hexagonal CdSe, substitutional vanadium on the cadmium site, 1 out of 18 / DFT-PBEsol (remark: doubtful: the moment doesn't fit the electron count, so bands are partly filled on this k-mesh) / net spin magnetization integrated over the cell 2.75 μ_B / highest spin moment of any atom 2.215 μ_B
BiSb5Te9 [P3m1], neutral Sb vacancy (site 3 of 5), 45-atom cell / PBE0 (remark: doubtful) / net spin magnetization integrated over the cell 1 μ_B
RbBS3 [P21/c], Ba substituting for Rb, 1 in 8 / DFT (r2SCAN) / net spin magnetization integrated over the cell 1 μ_B / highest spin moment of any atom 0.270 μ_B
Ti₂AgAl₃ [R3̄m, #166], substitutional silicon on the aluminum site (Si_Al), 1 out of 12 / DFT-PBEsol (remark: doubtful) / net spin magnetization integrated over the cell 0.000 μ_B
Sb₂CrS₆ [P1̄, #2], substitutional phosphorus on the sulfur site (P_S) (next to 1 Cr and 2 Sb), 1 out of 24 / M06-SX / net spin magnetization integrated over the cell 10.32 μ_B / highest spin moment of any atom 3.194 μ_B
RuGaF₆ [R3̄, #148], neutral ruthenium vacancy defect (v_Ru), 32-atom supercell / HLE17 / net spin magnetization integrated over the cell 5.992 μ_B / highest spin moment of any atom 1.620 μ_B
Rb₃LaCl₆ [R3̄, #148], neutral rubidium vacancy defect (v_Rb) (site 1 of 2), 30-atom supercell / DFT (r2SCAN) / net spin magnetization integrated over the cell 1 μ_B / highest spin moment of any atom 0.101 μ_B
Mn₂Cl₂BrI [Cm, #8], neutral chlorine vacancy defect (v_Cl) (site 2 of 2), 24-atom supercell / optB88-vdW / net spin magnetization integrated over the cell 0.947 μ_B / highest spin moment of any atom 4.579 μ_B
RbGeF₂Cl [P2₁/m, #11], substitutional oxygen on the chlorine site (O_Cl), 1 out of 6 / r2SCAN+D3(BJ)-ATM / net spin magnetization integrated over the cell 1 μ_B / highest spin moment of any atom 0.197 μ_B
InNbO4 [P2/c], Pt substituting for In, 1 in 8 / DFT-PBEsol / net spin magnetization integrated over the cell 1 μ_B / highest spin moment of any atom 0.452 μ_B
ZnAl2O4 spinel [Fd-3m], Ag substituting for Zn, 1 in 8 / DFT (r2SCAN) / net spin magnetization integrated over the cell 1 μ_B / highest spin moment of any atom 0.390 μ_B
ScInO₃ [R3, #146], neutral indium vacancy defect (v_In) (site 2 of 2), 40-atom supercell / DFT (r2SCAN) / net spin magnetization integrated over the cell 3 μ_B / highest spin moment of any atom 0.753 μ_B